Simulation summary

[HSE06 on r²SCAN geometries] amorphous InGaZnO4 (cooled at 270 K/ps), O atom (bonded to 1 In and 2 Zn at 1.91 to 2.07 Å), defect-free, quenched sample 4 (remark: such values missed their lab check; a learned potential made the glass): ¹⁷O quadrupolar coupling constant C_Q = 4.76 MHz